red lead in P42/mbc, interstitial magnesium atom (Mg_i) by the study of a defect (r²SCAN, against HSE06's band edges, with one trapped carrier's self-interaction removed) → defect formation energy at mid-gap under the most favorable growth conditions 2.33 eV, midgap interstitial formation energy E_form relative to the elemental phase -2.95 eV
monoclinic hafnium oxide, interstitial hydrogen atom (H_i) by the study of a defect (r²SCAN, against HSE06's band edges) → defect formation energy at mid-gap under the most favorable growth conditions 1.10 eV
Cd2SnSiP4 in I-4, germanium dopant on a phosphorus site (GeP) by the study of a defect (r²SCAN, against HSE06's band edges) → defect formation energy at mid-gap under the most favorable growth conditions 1.02 eV, mid-gap defect formation energy minimised over sites and allowed chemical potentials 1.02 eV
AsIO5 in Cc, Zr on As's site by the study of a defect (r²SCAN, against HSE06's band edges, with one trapped carrier's self-interaction removed) → defect formation energy at mid-gap under the most favorable growth conditions 1.01 eV
La3Sb5O12 in I-43m, calcium dopant on an antimony site (CaSb) by the study of a defect (r²SCAN, against HSE06's band edges) → defect formation energy at mid-gap under the most favorable growth conditions 1.52 eV, mid-gap defect formation energy minimised over sites and allowed chemical potentials 0.50 eV
AgInS2 in Pna21, Fe on In's site by the study of a defect (r²SCAN, against HSE06's band edges) → defect formation energy at mid-gap under the most favorable growth conditions 0.30 eV
ν-DyBO3 in P-1, interstitial Be by the study of a defect (r²SCAN, against HSE06's band edges) → defect formation energy at mid-gap under the most favorable growth conditions 1.58 eV, midgap interstitial formation energy E_form relative to the elemental phase 0.28 eV
Mg4CdTe5 in P3m1, yttrium dopant on a cadmium site (YCd) by the study of a defect (r²SCAN+rVV10, against HSE06's band edges) → defect formation energy at mid-gap under the most favorable growth conditions 0.96 eV
NaB3 in P4/mbm, niobium dopant on a boron site (NbB) by the study of a defect (r²SCAN, against HSE06's band edges) → defect formation energy at mid-gap under the most favorable growth conditions 7.38 eV, mid-gap defect formation energy minimised over sites and allowed chemical potentials 7.38 eV
TaTeCl9 in C2/c, vanadium dopant on a tellurium site by the study of a defect (r²SCAN+rVV10, against HSE06's band edges) → defect formation energy at mid-gap under the most favorable growth conditions 0.92 eV
Cu2Ga2Te3S in C2, Fe on Cu's site by the study of a defect (r²SCAN+rVV10, against HSE06's band edges) → defect formation energy at mid-gap under the most favorable growth conditions 0.66 eV
La3YO6 in R-3, interstitial hydrogen atom (H_i) by the study of a defect (r²SCAN, against HSE06's band edges) → defect formation energy at mid-gap under the most favorable growth conditions 0.78 eV
InAl3Sb4 in P-43m, Pt on Al's site by the study of a defect (r²SCAN+rVV10, against HSE06's band edges) → defect formation energy at mid-gap under the most favorable growth conditions 2.80 eV
SnPOF7 in Pbca, lead dopant on a tin site (PbSn) by the study of a defect (r²SCAN+rVV10, against HSE06's band edges, with one trapped carrier's self-interaction removed) → defect formation energy at mid-gap under the most favorable growth conditions 2.72 eV
La6WO12 in R-3, interstitial Ag by the study of a defect (r²SCAN, against HSE06's band edges, with one trapped carrier's self-interaction removed) → defect formation energy at mid-gap under the most favorable growth conditions 2.09 eV, midgap interstitial formation energy E_form relative to the elemental phase 2.09 eV
La3ScO6 in R-3, interstitial cadmium atom (Cd_i) by the study of a defect (r²SCAN, against HSE06's band edges) → defect formation energy at mid-gap under the most favorable growth conditions 2.40 eV, midgap interstitial formation energy E_form relative to the elemental phase 2.40 eV
PdGeS3 in C2/m, sodium dopant on a palladium site (NaPd) by the study of a defect (r²SCAN+rVV10, against HSE06's band edges) → defect formation energy at mid-gap under the most favorable growth conditions 1.30 eV
Ag2HgSiSeS3 in Cm, arsenic dopant on a sulfur site (AsS) by the study of a defect (r²SCAN, against HSE06's band edges) → defect formation energy at mid-gap under the most favorable growth conditions 0.93 eV, mid-gap defect formation energy minimised over sites and allowed chemical potentials 0.93 eV
Zn8Se7S in F-43m, silicon dopant on a selenium site (SiSe) by the study of a defect (r²SCAN, against HSE06's band edges) → defect formation energy at mid-gap under the most favorable growth conditions 2.68 eV, mid-gap defect formation energy minimised over sites and allowed chemical potentials 2.65 eV
LiTa3O8 in P21/c, molybdenum dopant on a tantalum site (MoTa) by the study of a defect (r²SCAN, against HSE06's band edges) → defect formation energy at mid-gap under the most favorable growth conditions -0.43 eV
moganite (silica) in C2/c, bismuth dopant on a silicon site (BiSi) by the study of a defect (r²SCAN, against HSE06's band edges, with one trapped carrier's self-interaction removed) → defect formation energy at mid-gap under the most favorable growth conditions 3.00 eV
zinc-blende cadmium sulfide, interstitial gallium atom (Ga_i) by the study of a defect (r²SCAN, against HSE06's band edges) → defect formation energy at mid-gap under the most favorable growth conditions 0.96 eV, midgap interstitial formation energy E_form relative to the elemental phase 0.96 eV
antimony telluride in R-3m, zinc dopant on an antimony site (ZnSb) by the study of a defect (r²SCAN+rVV10, against HSE06's band edges) → defect formation energy at mid-gap under the most favorable growth conditions 0.20 eV, mid-gap defect formation energy minimised over sites and allowed chemical potentials 0.20 eV
Ge4SeS3 in P-1, silver dopant on a germanium site (AgGe) by the study of a defect (r²SCAN+rVV10, against HSE06's band edges) → defect formation energy at mid-gap under the most favorable growth conditions 0.14 eV
Cd4TeSe3 in Pmm2, germanium dopant on a tellurium site (GeTe) by the study of a defect (r²SCAN+rVV10, against HSE06's band edges, with one trapped carrier's self-interaction removed) → defect formation energy at mid-gap under the most favorable growth conditions 2.06 eV
magnesium dimolybdate in P21/c, interstitial scandium atom (Sc_i) by the study of a defect (r²SCAN, against HSE06's band edges) → defect formation energy at mid-gap under the most favorable growth conditions 3.38 eV, midgap interstitial formation energy E_form relative to the elemental phase -5.05 eV
MgHg2CdSe4 in I-42m, interstitial nickel atom (Ni_i) by the study of a defect (r²SCAN+rVV10, against HSE06's band edges) → defect formation energy at mid-gap under the most favorable growth conditions 0.99 eV, midgap interstitial formation energy E_form relative to the elemental phase 0.70 eV
MgGeAs2 in I-42d, C on As's site by the study of a defect (r²SCAN+rVV10, against HSE06's band edges) → defect formation energy at mid-gap under the most favorable growth conditions 2.24 eV
M-yttrium tantalate, interstitial sulfur atom (S_i) by the study of a defect (r²SCAN, against HSE06's band edges) → defect formation energy at mid-gap under the most favorable growth conditions 4.54 eV, midgap interstitial formation energy E_form relative to the elemental phase 4.54 eV
magnesium metavanadate in C2/m, titanium dopant on a vanadium site (Ti_V) by the study of a defect (r²SCAN, against HSE06's band edges) → defect formation energy at mid-gap under the most favorable growth conditions 1.97 eV, mid-gap defect formation energy minimised over sites and allowed chemical potentials 1.97 eV
indium monosulfide in Pnnm, titanium dopant on an indium site (TiIn) by the study of a defect (r²SCAN, against HSE06's band edges) → defect formation energy at mid-gap under the most favorable growth conditions 1.76 eV
magnesium orthovanadate in Cmce, copper dopant on a magnesium site (Cu_Mg) by the study of a defect (r²SCAN, against HSE06's band edges) → defect formation energy at mid-gap under the most favorable growth conditions 0.29 eV